First-principles data

Y3Rh2Au (space group P4/mmm) by r2SCAN meta-GGA => average net Bader charge per Y atom 1.65 e, average net Bader charge per Rh atom -1.71 e, average net Bader charge per Au atom -1.51 e
Ca2Pt4ZnSn3 (space group P-4m2) by r2SCAN meta-GGA => average net Bader charge per Ca atom 1.47 e, average net Bader charge per Pt atom -1.23 e, average net Bader charge per Zn atom 0.39 e, average net Bader charge per Sn atom 0.53 e
Y<sub>2</sub>NiB<sub>10</sub> (space group #55) by r2SCAN meta-GGA => average net Bader charge per Y atom 1.92 e, average net Bader charge per Ni atom -0.05 e, average net Bader charge per B atom -0.38 e
U<sub>2</sub>Ru<sub>3</sub>Si<sub>5</sub> (space group #15) by r2SCAN meta-GGA => average net Bader charge per U atom 1.57 e, average net Bader charge per Ru atom -1.09 e, average net Bader charge per Si atom 0.03 e
EuZn2Sn2 (space group P4/nmm) by r2SCAN meta-GGA => average net Bader charge per Eu atom 1.33 e, average net Bader charge per Zn atom -0.10 e, average net Bader charge per Sn atom -0.56 e
MgInSn<sub>2</sub> (space group #63) by r2SCAN meta-GGA => average net Bader charge per Mg atom 1.47 e, average net Bader charge per In atom -0.12 e, average net Bader charge per Sn atom -0.67 e
sodium metaphosphate (space group #2) by r2SCAN meta-GGA => average net Bader charge per Na atom 0.90 e, average net Bader charge per P atom 3.86 e, average net Bader charge per O atom -1.59 e
RbNaScCl<sub>5</sub> (space group #15) by r²SCAN+rVV10 => average net Bader charge per Rb atom 0.88 e, average net Bader charge per Na atom 0.88 e, average net Bader charge per Sc atom 2.03 e, average net Bader charge per Cl atom -0.76 e
PdSiF<sub>6</sub> (space group #148) by r2SCAN meta-GGA => average net Bader charge per Pd atom 1.44 e, average net Bader charge per Si atom 3.42 e, average net Bader charge per F atom -0.81 e
TiTaCo (space group #69) by r2SCAN meta-GGA => average net Bader charge per Ti atom 1.18 e, average net Bader charge per Ta atom 0.30 e, average net Bader charge per Co atom -1.47 e
Ba<sub>6</sub>BiS<sub>2</sub>I<sub>3</sub> (space group #12) by r²SCAN+rVV10 => average net Bader charge per Ba atom 1.29 e, average net Bader charge per Bi atom -1.86 e, average net Bader charge per S atom -1.56 e, average net Bader charge per I atom -0.91 e
Li<sub>3</sub>InRh<sub>2</sub>O<sub>6</sub> (space group #12) by r2SCAN meta-GGA => average net Bader charge per Li atom 0.91 e, average net Bader charge per In atom 1.90 e, average net Bader charge per Rh atom 1.26 e, average net Bader charge per O atom -1.19 e
InGaP<sub>2</sub>S<sub>8</sub> (space group #16) by r²SCAN+rVV10 => average net Bader charge per In atom 1.36 e, average net Bader charge per Ga atom 1.35 e, average net Bader charge per P atom 1.44 e, average net Bader charge per S atom -0.70 e
LaIr<sub>4</sub>In<sub>2</sub>Ge<sub>4</sub> (space group #121) by r2SCAN meta-GGA => average net Bader charge per La atom 1.64 e, average net Bader charge per Ir atom -1.03 e, average net Bader charge per In atom 0.66 e, average net Bader charge per Ge atom 0.29 e
UCo<sub>2</sub> (space group #227) by r2SCAN meta-GGA => average net Bader charge per U atom 0.89 e, average net Bader charge per Co atom -0.45 e
K<sub>8</sub>TiP<sub>4</sub> (space group #227) by r²SCAN+rVV10 => average net Bader charge per K atom 0.73 e, average net Bader charge per Ti atom 1.53 e, average net Bader charge per P atom -1.83 e
Mg17PdGa11 (space group Cm) by r2SCAN meta-GGA => average net Bader charge per Mg atom 1.39 e, average net Bader charge per Pd atom -3.14 e, average net Bader charge per Ga atom -1.87 e
FeHBr<sub>4</sub> (space group #9) by r²SCAN+U+rVV10 => average net Bader charge per Fe atom 1.40 e, average net Bader charge per H atom 0.29 e, average net Bader charge per Br atom -0.42 e
MgMnPdPt (space group I-4m2) by r2SCAN meta-GGA => average net Bader charge per Mg atom 1.61 e, average net Bader charge per Mn atom 0.85 e, average net Bader charge per Pd atom -0.88 e, average net Bader charge per Pt atom -1.58 e
NiPd<sub>2</sub>Cu (space group #225) by r2SCAN meta-GGA => average net Bader charge per Ni atom 0.33 e, average net Bader charge per Pd atom -0.28 e, average net Bader charge per Cu atom 0.24 e
Eu5Pb3 (space group I4/mcm) by r2SCAN meta-GGA => average net Bader charge per Eu atom 1.11 e, average net Bader charge per Pb atom -1.86 e
Tl2Pb3ZrSe6 (space group C2/m) by r²SCAN+rVV10 => average net Bader charge per Tl atom 0.54 e, average net Bader charge per Pb atom 0.95 e, average net Bader charge per Zr atom 2.01 e, average net Bader charge per Se atom -0.99 e
CoFeO(BO<sub>3</sub>) warwickite by r²SCAN+U => average net Bader charge per Co atom 1.46 e, average net Bader charge per Fe atom 1.93 e, average net Bader charge per B atom 2.41 e, average net Bader charge per O atom -1.45 e
Ba2Al3Si (space group Pmm2) by r2SCAN meta-GGA => average net Bader charge per Ba atom 1.21 e, average net Bader charge per Al atom -0.07 e, average net Bader charge per Si atom -2.20 e
CsPbRhCl<sub>6</sub> (space group #149) by r²SCAN+rVV10 => average net Bader charge per Cs atom 0.90 e, average net Bader charge per Pb atom 1.33 e, average net Bader charge per Rh atom 1.05 e, average net Bader charge per Cl atom -0.55 e
La<sub>4</sub>NbN<sub>5</sub> (space group #79) by r2SCAN meta-GGA => average net Bader charge per La atom 1.63 e, average net Bader charge per Nb atom 2.19 e, average net Bader charge per N atom -1.74 e
NiRh<sub>4</sub>Ga<sub>3</sub> (space group #47) by r2SCAN meta-GGA => average net Bader charge per Ni atom 0.28 e, average net Bader charge per Rh atom -0.58 e, average net Bader charge per Ga atom 0.68 e
GaSn (space group Cmcm) by r2SCAN meta-GGA => average net Bader charge per Ga atom -0.02 e, average net Bader charge per Sn atom 0.02 e
La7Ru2Ag2 (space group Cmmm) by r2SCAN meta-GGA => average net Bader charge per La atom 0.97 e, average net Bader charge per Ru atom -2.01 e, average net Bader charge per Ag atom -1.37 e
Cs<sub>2</sub>MnInCl<sub>6</sub> (space group #166) by r²SCAN+U+rVV10 => average net Bader charge per Cs atom 0.88 e, average net Bader charge per Mn atom 1.44 e, average net Bader charge per In atom 1.28 e, average net Bader charge per Cl atom -0.75 e
PbBeSi<sub>2</sub>O<sub>6</sub> (space group #15) by r2SCAN meta-GGA => average net Bader charge per Pb atom 1.45 e, average net Bader charge per Be atom 1.77 e, average net Bader charge per Si atom 3.34 e, average net Bader charge per O atom -1.65 e
Ba3CaSi2O8 (space group P-3m1) by r2SCAN meta-GGA => average net Bader charge per Ba atom 1.60 e, average net Bader charge per Ca atom 1.59 e, average net Bader charge per Si atom 3.29 e, average net Bader charge per O atom -1.62 e